First-principles data

the entrance-channel complex of the gas-phase TaH3Cl2 + SiH4 → TaH4Cl + SiH3Cl exchange reaction (in the singlet electronic state) was studied in PW6B95-D3(BJ)//ωB97X-D3(BJ) (remark: not checked against measurements), where its enthalpy relative to the separated reactants at 298 K equals -12.7 kJ/mol.
Within DFT-r2SCAN, Cu diffusion via vacancies in Ni2Si [Pnma] (substitutional on the Ni site, paired with a Ni vacancy, b < a < c setting) is found to have a copper Bader net charge in the minimum-energy state of 0.04 e, a Cu magnetic moment in the lowest-energy configuration of 0 μB, a defect relaxation volume in the ground state of -3.1 Å3, a shortest Cu-Si distance in the lowest-energy state of 2.39 angstrom and a shortest Cu-Ni distance in the lowest-energy state of 2.51 angstrom.
An O atom (in C2CoNO3; bonded to N) of the adsorbed product of the step Co(CO)3(NO) → Co(CO)2(NO)* + CO on β-Si3N4 (0001) facet functionalized with NH2 at 6.0/nm² and NH at 6.0/nm² (areal coverage of 0.67 per square nanometer) was studied in PBEsol ΔSCF on r2SCAN+rVV10 geometries (remark: not checked against measurements; the product may have lower forms; less sure, as electrons probably drifted into a level that the hole pulls down), where its O 1s XPS chemical shift referenced to the O atom bonded to N in the free Co(CO)3(NO) molecule equals -3.22 eV.
Within ωB97M-V//ωB97X-D3(BJ), NH2⁻ formation from gaseous Mn(NH2)(CO)3 by electron-induced ion-pair dissociation, leaving Mn(CO)3⁺ (remark: not checked against measurements; unsure, as CCSD(T) disagrees) is found to have a minimum energy thermochemically required for the reaction at 0 K of 8.85 eV.
Within DFT-r2SCAN, an O atom (bonded to 2 In and 2 Zn; 3.01 Å from the defect) at interstitial H (charge -1; as a hydroxyl; nearest metals Zn at 2.2 Å, Zn at 2.4 Å, In at 2.5 Å, Zn at 2.7 Å and In at 2.7 Å) in amorphous InGaZnO_x (In/Ga/Zn molar ratio 5/1/6) (remark: not checked against measurements; a learned potential made the glass; it may ionize in a larger cell; metals trap two of the electrons, and in HSE06 such forms are almost never as stable as charge +1; without the cell's charged background, about 0.2 eV higher per unit of positive charge; with the core hole its sign may differ) is found to have a ΔEB(O 1s, initial state) with respect to the pristine-film O average of 0.01 eV and a defect-induced initial-state shift in the O 1s binding energy of the same atom of -0.02 eV.
subsurface B_i in Rh(110) (1.6 boron atoms per nm², in the most stable of the sites lying 2.15 to 4.3 Å under the surface) was studied in r2SCAN+rVV10 on rescaled rev-vdW-DF2 geometries (remark: the same calculation in rev-vdW-DF2 missed its lab check on pure metals), where its energy change on absorbing one boron atom from BH3 gas, leaving 3/2 H2 in the gas phase (negative if energy is released) equals -1.07 eV and its energy relative to the B adatom equals 0.83 eV.
An In atom (bonded to 6 O; 3.92 Å from the defect) at an O vacancy (charge 0; the missing O was bonded to 2 In and 1 Ga; nearest metals Ga at 1.6 Å, In at 1.9 Å, In at 2.6 Å, Ga at 3.1 Å and In at 3.6 Å) in a-In-Ga-O (cation ratio In:Ga = 2:1) was studied in HSE06 on r2SCAN geometries (remark: such values missed their lab check, which had only other elements; a learned potential made the glass), where its ¹¹⁵In quadrupolar coupling constant C_Q equals -214 MHz.
the reaction CH3CH(CH3)CH3* → CH3CH(CH2)CH3* + H* on Al-terminated γ-TiAl(110) precovered with 4.4 Al(CH3) per nm² (simulation cell of 1.37 nm² in the surface plane) was studied in RPBE//rev-vdW-DF2 (remark: not checked against measurements), where its ΔrE for separately adsorbed species equals 1.28 eV.
Within DFT-r2SCAN, an O atom (bonded to 1 Ga and 3 Zn; 2.81 Å from the defect) at interstitial H (charge +1; as a hydroxyl; nearest metals Ga at 2.4 Å, Zn at 2.6 Å, Zn at 2.7 Å, In at 2.7 Å and Ga at 3.0 Å) in amorphous In-Ga-Zn oxide (In:Ga:Zn = 2:1:3) (remark: such values missed their lab check; a learned potential made the glass) is found to have a ¹⁷O quadrupole coupling constant (C_Q) of -3.54 MHz and an asymmetry ηQ of the quadrupole coupling tensor of 0.42.
Within DFT-r2SCAN, antipolar orthorhombic (Pbca) Hf0.5Zr0.5O2 with Ti on 12.5% of the cation sites (clamped to the polar phase's (111) plane at +2% biaxial strain, in its own lowest orientation, one quasi-random Hf14Zr14Ti4O64 cell) (remark: not checked against measurements) is found to have an energy referenced to the polar Pca21 film of 25.8 meV per formula unit.
Within PBEsol on r2SCAN geometries, Nb on Ti's site in RuTi [Pm-3m] (remark: not checked against measurements) is found to have a heat of solution of niobium (references: bulk Nb and bulk Ti) of 0.99 eV.
Within RPBE//rev-vdW-DF2, the reaction TaF5* → TaF4* + F* on Si-terminated TaSi2(10-12) precovered with 6.5 I per nm² (1.53 nm² cell) (remark: the search may have missed a lower arrangement of the layer; it binds differently on the clean surface) is found to have a ΔΔE_TS (covered − clean, each vs. gas phase) of 1.40 eV.
Within DFT-HSE06, C on La's site in hexagonal La2O3 [P-3m1] (net spin 1 μB at charge 0 and 0 μB at charge -1, in a metastable form at charge 0) (remark: it has rearranged away from the named sites; one charge is never the lowest (negative U); one vibration describes it poorly; the host also self-traps holes; such values missed their lab check) is found to have an emission bandwidth at 0 K for hole capture by a center of charge -1 of 0.54 eV.
An O atom (bonded to 1 In, 1 Ga and 1 Zn; 3.04 Å from the defect) at an O vacancy (charge +2; the missing O was bonded to 2 In and 1 Ga; nearest metals In at 2.3 Å, In at 2.3 Å, Ga at 3.2 Å, Ga at 3.3 Å and Ga at 3.3 Å) in amorphous InGaZnO_x (In/Ga/Zn molar ratio 1/1/2) was studied in DFT-r2SCAN (remark: such values missed their lab check; a learned potential made the glass; includes a lasting rearrangement of the glass), where its ¹⁷O quadrupole coupling constant (C_Q) equals 5.07 MHz and its asymmetry ηQ of the quadrupole coupling tensor equals 0.46.
An O atom (bonded to 1 Ga at 1.89 Å and 2 In at 2.06 to 2.12 Å; 4.4 Å from the defect's centre; 4.4 Å into the amorphous InGaZnO4 from the interface) at C on O's site with added H (charge +5; 2.7 Å into the amorphous InGaZnO4 from the interface) in a stack of amorphous InGaZnO4 capped with amorphous Al2O3 was studied in DFT-HSE06 (remark: one small model of the interface; includes a wider rearrangement of the stack; atoms move off their sites), where its ground-state IAO charge of O equals -0.82 e.
the reaction Zr(N(CH3)2)* → Zr(CH3NCH2)* + H* on Al-terminated D023-ZrAl3(110) was studied in harmonic transition-state theory on optB88-vdW//rev-vdW-DF2 (remark: the same calculation in rev-vdW-DF2 missed its lab check on barriers; the barrier may be too low, as DFT didn't follow the whole path), where its log10 of the forward rate coefficient in s⁻¹ at 200 °C equals 4.1, its log10 of the forward rate coefficient in s⁻¹ at 300 °C equals 5.4, its log10 of the forward rate coefficient in s⁻¹ at 400 °C equals 6.4 and its log10 of the reverse rate constant in s⁻¹ at 300 °C, per site at unit coverages equals 7.8.